cubic VCr2Mn (#216), (110) slab, d_slab = 8.0 Å by GGA-PBEsol (remark: doubtful) -> workfunction 4.96 eV
Cs3PdH5 (P4/mbm), neutral Cs vacancy (10-fold site), 36-atom cell by r²SCAN -> maximum local spin moment 0.237 μB
Al5P4Sb (I-4), (100) surface, 4.4 Å film by HSE -> γ_surf 1.17 J/m²
tetragonal BaPdGeSi2 (#107), (100) slab, d_slab = 8.8 Å by LDA -> workfunction 3.84 eV
triclinic InGa5Sb6 (#1), Cd_In center, site fraction 1/4 by HSE -> calculated largest Eg near the Fermi energy 0.385 eV, calculated HOMO-LUMO energy gap ΔEHL 0.000 eV
trigonal CdHg3Zn2S6 (#156), Au_Zn center (site 2 of 2), site fraction 1/6 by WC (remark: doubtful: it includes the strain energy of another functional's geometry) -> substitution energy E_sub 2.47 eV
La6In2Al (P31m), neutral Al-on-In antisite, 27-atom cell, from the pure elements by PET-OMAD-S (machine-learned potential) (remark: doubtful: it relaxed to a cell whose proportions differ from the given one's by over 8%) -> formation energy 0.36 eV
orthorhombic ScCu2Si (#63), (001) slab, d_slab = 12.6 Å by LDA -> workfunction 4.32 eV
tetragonal BaPdP (#109), (100) slab, d_slab = 8.7 Å by r²SCAN+SOC -> workfunction 2.66 eV
Pd2AsTe, (11-20) film, thickness ≈ 8 Å, Se substituted for the outermost Te by GGA-PBEsol -> workfunction 4.99 eV
orthorhombic Mn2FePt2Ni7 (#65), Ni_Mn⁰ center, 24-site supercell by HSE -> N(E) within ~0.4 eV of EF 0.283 states/eV per atom, spin polarisation in the vicinity of the Fermi level -22.34 %, net magnetic moment of the simulation cell (spin only) 32.15 μB, maximum local spin moment 4.048 μB
tetragonal La2CuIn7 (#99), V_In⁰ center (site 2 of 5), relative to the pure elements, supercell of 30 atoms by PET-MAD-S 1.6 (machine-learned potential) -> formation energy -0.17 eV
orthorhombic Sc6PtCu5 (#65), (010) slab, d_slab = 6.8 Å by PET-OMat-S (machine-learned potential) -> γ_surf 1.21 J/m²
trigonal Mg2B (#164), (11-20) slab, d_slab = 9.4 Å by GGA-PBEsol -> N(E) within ~0.2 eV of EF 0.411 states/eV per atom
beta-HgS (F-43m), V substituting for Hg, 1 in 27 by GGA-PBEsol (remark: doubtful) -> substitution energy E_sub -0.66 eV
Ti5Ta2Nb (Fmm2), neutral Ta-on-Nb antisite, 32-atom cell, from the pure elements by MS-PBEl (remark: doubtful: it includes the strain energy of another functional's geometry) -> formation energy 0.01 eV
Sr5N2S2 (C2/m) by r²SCAN -> lattice constant a 13.99 Å, unit-cell parameter b 4.920 Å, c 8.083 Å, D_calc 3.867 g/cm³, average nearest-neighbour interatomic distance 2.656 Å, conventional-cell β 125.1 °
tetragonal LaCu4P3 (#123), O_i⁰ center, 32-site supercell by GGA-PBEsol -> N(E) within ~0.4 eV of EF 0.331 states/eV per atom
monoclinic Pb3Sn2S5 (#12), Se_S center (next to 6 Pb), site fraction 1/15 by HSE (remark: doubtful: the cells may differ in a second way, such as a distortion that only some of them made, so their differences needn't come from the stated change) -> calculated largest Eg near the Fermi energy 0.359 eV, calculated HOMO-LUMO energy gap ΔEHL 0.359 eV
trigonal Co2AlSi2 (#164), Ge_Co center, site fraction 1/12 by GGA-PBEsol -> substitution energy E_sub 3.22 eV
rhombohedral ordered Cd0.5Hg0.5S (#166) by r²SCAN -> calculated largest Eg near the Fermi energy 1.095 eV, calculated HOMO-LUMO energy gap ΔEHL 1.095 eV
cubic MoFe2Al (#225), (110) slab, d_slab = 4.1 Å by LDA (remark: not the ground state; doubtful) -> N(E) within ~0.2 eV of EF 1.336 states/eV per atom
cubic Cu3AsS4 (#215) by LDA -> N(E) within ~0.4 eV of EF 0.395 states/eV per atom
hexagonal InAu2Sb (#187), (11-20) slab, d_slab = 6.5 Å by LDA -> workfunction 4.66 eV
rock-salt TiN, Sb_Ti center, site fraction 1/27 by HSE -> N(E) within ~0.4 eV of EF 0.295 states/eV per atom
monoclinic Rh3IrGe4 (#6) by r²SCAN -> lattice constant a 5.644 Å, unit-cell parameter b 3.375 Å, c 6.392 Å
LiBrF4 (I-4), neutral F vacancy, 48-atom cell by r²SCAN -> net magnetic moment of the simulation cell (spin only) 1 μB, maximum local spin moment 0.352 μB
tetragonal Y2Pd9Te (#123) by BEEF-vdW -> N(E) within ~0.4 eV of EF 0.503 states/eV per atom
monoclinic SnPt3S2Se6 (#6), sheet, 2 layers thick by r²SCAN+D3(BJ) -> calculated minimum direct energy gap 1.167 eV
Zr2Ni2GaSb (I-42d), (110) surface, 8.4 Å film by GGA-PBEsol -> γ_surf 2.01 J/m²
rhombohedral Ca3Ni8In (#160) by r²SCAN -> N(E) within ~0.4 eV of EF 0.811 states/eV per atom
orthorhombic YWN3 (#40), (010) slab, d_slab = 14.5 Å by HSE -> average nearest-neighbour interatomic distance 1.945 Å, slab thickness between the outermost nuclei 12.80 Å, min. internuclear distance 1.789 Å